| crystal | symmetry | method | small-sphere absorption in water over the 400–700 nm range [μm²/μm³] | small-sphere absorption in water over the 700–1350 nm range [μm²/μm³] |
|---|---|---|---|---|
| Sn3Cu2Ca2 | C2/m | r2SCAN | 17 | 5.4 |
| YPt2Zn3 | Immm | r2SCAN | 20 | 4.2 |
| La3Pt4As2 | C2/m | r2SCAN | 15 | 5.3 |
| Ta2Rh6B | Fm-3m | r2SCAN | 5.3 | 3.9 |
| plutonium monosilicide | Pnma | r2SCAN | 11 | 5.2 |
| Ga3PtMg3 | C2/m | r2SCAN | 12 | 3.4 |
| ZnIr3Ru2 | P4/mmm | r2SCAN | 8.0 | 2.4 |
| GaAu3Zr2 | Fmmm | r2SCAN | 14 | 4.7 |
| Mo3S3Br | R-3 | r2SCAN | 8.5 | 2.2 |
| ordered YIn0.25Al0.75 | P4/mmm | r2SCAN | 13 | 3.2 |
| GaZn3Mg3 | C2/m | r2SCAN | 7.1 | 2.4 |
| Mg2IrGa3 | P63/mmc | r2SCAN | 12 | 7.0 |
| AlCu5P | P4/mmm | r2SCAN | 22 | 5.5 |
| Sc6GeAs3P2 | C2/m | r2SCAN | 14 | 7.6 |
| Ru6Sc5La | Immm | r2SCAN | 15 | 6.2 |
| Ni5HfSc4 | P4/mmm | r2SCAN | 19 | 10 |
| Ru4HfY3 | R-3m | r2SCAN | 17 | 8.6 |
| Cu2La2Ge3 | Cmcm | r2SCAN | 12 | 4.8 |
| Hf3Co2In3 | P-62m | r2SCAN | 12 | 4.2 |
| Sc2PTe | R3m | r2SCAN | 12 | 4.1 |
| ScY2P3 | I4/mmm | r2SCAN | 13 | 4.0 |
| CoYP | P63/mmc | r2SCAN | 30 | 5.7 |
| Zn12Ni5Y2 | R-3m | r2SCAN | 20 | 4.2 |
| IrLiB | Fddd | r2SCAN | 11 | 4.5 |
| GaIrCu2 | F-43m | r2SCAN | 22 | 5.1 |
| Ni7Ba3B2 | R-3m | r2SCAN | 15 | 5.7 |
| Ag5Sc4La | P4/mmm | r2SCAN | 27 | 8.3 |
| Sc5HfCu6 | Cmmm | r2SCAN | 25 | 8.9 |
| Ga2V2Ta | C2/m | r2SCAN | 11 | 4.2 |
| TaCuCa2O6 | P21/m | r2SCAN | 16 | 6.7 |
| Sn3Pd4Sc2 | P-3m1 | r2SCAN | 17 | 5.0 |
| La2MgSn | P4/mmm | r2SCAN | 18 | 5.7 |